Computed values

formula & system & functional & remark & result \\
\hline
amorphous InGaZnO4 (a-InGaZnO4) & O atom (bonded to 1 In, 1 Ga and 2 Zn; 3.78 Å from the defect) at interstitial H (charge +1; as a hydroxyl; nearest metals Ga at 2.3 Å, In at 2.6 Å, Ga at 2.6 Å, Zn at 2.7 Å and Ga at 2.9 Å) & DFT (r2SCAN) & such values missed their lab check; a learned potential made the glass & C_Q(¹⁷O) -2.81 MHz; electric field gradient asymmetry parameter 0.78 \\
amorphous indium gallium zinc oxide with an atomic ratio of In:Ga:Zn = 3:1:2 & O atom (bonded to 1 In and 3 Zn; 3.84 Å from the defect) at an O vacancy (charge +2; the missing O was bonded to 1 In, 1 Ga and 2 Zn; nearest metals Zn at 2.0 Å, Zn at 2.3 Å, In at 2.6 Å, Ga at 2.6 Å and In at 3.3 Å) & HSE06 on r2SCAN geometries & such values missed their lab check; a learned potential made the glass; the sign means little, as η is near 1 & C_Q(¹⁷O) 2.14 MHz \\
amorphous oxide of In and Zn in the atomic ratio 1:1 & O atom (bonded to 2 In and 1 Zn; 2.79 Å from the defect) at an O vacancy holding one H (charge +1; as H on metal; the missing O was bonded to 4 In; nearest metals In at 2.1 Å, In at 2.1 Å, In at 2.4 Å, In at 2.5 Å and In at 3.6 Å) & HSE06 on r2SCAN geometries & such values missed their lab check; a learned potential made the glass & C_Q(¹⁷O) 5.29 MHz \\
amorphous In-Ga-Zn oxide (In:Ga:Zn = 2:1:1) & O atom (bonded to 2 In and 1 Ga; 2.50 Å from the defect) at an O vacancy holding one H (charge +1; as H on metal; the missing O was bonded to 1 In and 2 Ga; nearest metals Ga at 1.8 Å, In at 2.0 Å, Ga at 2.7 Å, Zn at 3.2 Å and In at 3.3 Å) & LAK on r2SCAN geometries & such values missed their lab check; a learned potential made the glass; the sign means little, as η is near 1 & C_Q(¹⁷O) -4.60 MHz \\
amorphous Ga2O3 & O atom (bonded to 3 Ga at 1.84 to 1.97 Å), defect-free, quenched sample 2 & LAK on r2SCAN geometries & such values missed their lab check; a learned potential made the glass; the sign means little, as η is near 1 & C_Q(¹⁷O) 3.46 MHz \\
amorphous indium gallium zinc oxide with an atomic ratio of In:Ga:Zn = 1:3:2 & O atom (bonded to 1 In, 1 Ga and 1 Zn at 1.84 to 2.16 Å), quenched, defect-free, sample ID 2 & DFT (r2SCAN) & such values missed their lab check; a learned potential made the glass & C_Q(¹⁷O) 5.28 MHz; electric field gradient asymmetry parameter 0.46 \\
amorphous Ga-Zn oxide (Ga:Zn = 1:1) & O atom (bonded to 2 Ga and 2 Zn; 3.54 Å from the defect) at interstitial H (charge +1; as a hydroxyl; nearest metals Ga at 2.4 Å, Ga at 2.5 Å, Ga at 2.5 Å, Zn at 2.6 Å and Zn at 2.7 Å) & LAK on r2SCAN geometries & such values missed their lab check; a learned potential made the glass & C_Q(¹⁷O) -2.98 MHz \\
amorphous In2O3 (a-In2O3) & O atom (bonded to 3 In; 2.35 Å from the defect) at an O vacancy holding two H (charge +2; as one H on metal and a hydroxyl; the missing O was bonded to 4 In; nearest metals In at 2.0 Å, In at 2.1 Å, In at 2.7 Å, In at 2.8 Å and In at 3.8 Å) & HSE06 on r2SCAN geometries & such values missed their lab check; a learned potential made the glass & C_Q(¹⁷O) 3.62 MHz \\
amorphous indium gallium zinc oxide with an atomic ratio of In:Ga:Zn = 1:2:1 & O atom (bonded to 1 In, 1 Ga and 1 Zn; 3.68 Å from the defect) at an O vacancy (charge 0; the missing O was bonded to 1 In and 2 Ga; nearest metals In at 1.6 Å, Ga at 1.7 Å, Ga at 2.1 Å, Ga at 3.5 Å and Ga at 3.7 Å) & LAK on r2SCAN geometries & such values missed their lab check; a learned potential made the glass; the sign means little, as η is near 1 & C_Q(¹⁷O) -3.81 MHz \\